Formula; Symmetry; Case; Functional; Remark; Result
MgSc2GeO6; R3; Sb substituting for Ge, 25% Sb; AM05; -; "net spin moment of the cell 0.999 μB; largest spin moment on one atom 0.264 μB"
CdMg₅S₆; C2/m, #12; -; r2SCAN+rVV10+SOC; -; computed band gap 2.6 eV
GeSi13; P1; neutral Ge-on-Si antisite (site 4 of 7), 42-atom cell, Ge-rich; MACE-MPA-0 (machine-learned potential); -; formation energy 0.1 eV
ZrCuF₆; C2/m, #12; -; r2SCAN+D3(BJ)-ATM; -; magnetic moment 0.1 μB/atom
La₂Sr₂O₅; Cmce, #64; (001) surface plane, 13.6 Å thin film; r2SCAN+D3(BJ)-ATM; -; surface energy 1.6 J/m2
AuCuLaGe₂; I-4m2, #119; (100) surface plane, 6.4 Å thin film; r2SCAN+rVV10+SOC; -; work function 4.0 eV
Sr5N2S2; C2/m; -; SG4; -; formation energy -1.1 eV/atom
Al₂Ca₃O₆; I4/mmm, #139; (101) surface plane, 7.2 Å thin film; SevenNet-0+D3(BJ) (machine-learned potential); -; surface energy 1.2 J/m2
In₃BAs₂Sb₂; P1, #1; Ge on the In site (site 1 of 3), 1 in every 12 substituted; SevenNet-l3i5 (machine-learned potential); -; substitution energy 0.4 eV
InSrB₂O₆; R-3, #148; Cd on the In site, 1 in every 4 substituted; vdW-DF-C09; doubtful: it includes the strain energy of another functional's geometry; substitution energy 2.8 eV
SnGaZr₄N₂; P-6m2, #187; neutral Sn vacancy, 32-site supercell; DFT (PBEsol); -; density of states within about 0.4 eV of the Fermi level 0.461 states/eV per atom
Hg3Zn2Te5; Imm2; (100) surface, 8.9 Å film; DFT (PBEsol); -; computed smallest direct gap 0.980 eV
Ga₄GeSb₂Te; I-42m, #121; (100) surface plane, 12.1 Å thin film; HISS; -; computed smallest direct gap 0.970 eV
GaZnZr₂; Fmmm, #69; -; DFT (PBEsol); -; "lattice constant c 7.777 Å; density 7.346 g/cm³; mean distance to the nearest neighbour 2.898 Å; mean distance from Ga to its 12 nearest neighbours 2.944 Å"
CdZnCa₄Si₂; P4/mmm, #123; -; HSE06 hybrid DFT; -; computed band gap 0.0 eV
Al₃CuIr₂Ru₂; R-3m, #166; (11-20) surface plane, 6.3 Å thin film; HSE06 hybrid DFT; -; density of states within about 0.2 eV of the Fermi level 0.532 states/eV per atom
AuRhNb; I4mm, #107; (110) surface plane, 9.5 Å thin film; HISS; -; work function 5.0 eV
Mg2ZnO3; Cmc21; (100) surface, 4.9 Å film; HSE06 hybrid DFT; -; "mean distance to the nearest neighbour 1.916 Å; distance between the film's outermost nuclei 3.270 Å; shortest distance between two atoms 1.894 Å"
MoTaSe₄; Pmma, #51; two-dimensional crystal, 2-layer-thick film; rVV10; -; computed band gap 0.0 eV
CuSbS₂; C2/c, #15; (110) surface plane, 4.9 Å thin film; SOGGA; doubtful: it includes the strain energy of another functional's geometry; surface energy 0.1 J/m2
BiLaO₄; C2/c, #15; -; MACE-MPA-0 (machine-learned potential); -; volume 15 Å³/atom
ZnLuPO; C2/m, #12; -; mTASK; -; computed band gap 2.2 eV
BaNiGe; Pnma; (100) surface, 11.7 Å film; HSE06 hybrid DFT; -; density of states within about 0.2 eV of the Fermi level 0.568 states/eV per atom
Ga₄NAs₃; Amm2, #38; neutral Li at an interstitial site, 32-atom supercell, elemental reference states; DFT (PBEsol); -; formation energy -1.2 eV
Al₆P₅As; C2, #5; -; r2SCAN meta-GGA; -; "transverse speed of sound in a polycrystal 4.414 km/s; elastic Debye temperature 530.0 K"
Ir₁₅SbSi₂₀; Cm, #8; -; r2SCAN meta-GGA; -; density of states within about 0.4 eV of the Fermi level 0.184 states/eV per atom
HfNb₂TaO₈; Pmmm, #47; -; SevenNet-0 (machine-learned potential); -; formation energy -2.7 eV/atom
GaCuPdO₄; Imma, #74; neutral Pd vacancy, 28-site supercell; r2SCAN meta-GGA; -; "mean outward shift of the defect site's first shell of neighbours 0.175 Å; largest shift of a host atom 0.295 Å"
Cs2HOCl; -; (010) film, about 9 Å thick (on the ordered crystal's own axes), with Rb for the outermost Cs; HISS; -; ionization potential 6.4 eV
Te₂As₂S; R-3m, #166; -; MS-PBEl; doubtful: it includes the strain energy of another functional's geometry; formation energy 0.0 eV/atom
Pb₅Co₂Gd₂Si; Amm2, #38; -; DFT (PBEsol); -; volume 23 Å³/atom
Cd2Zn3S4Se; Imm2; -; r2SCAN+rVV10; doubtful: it includes the strain energy of another functional's geometry; formation energy -0.9 eV/atom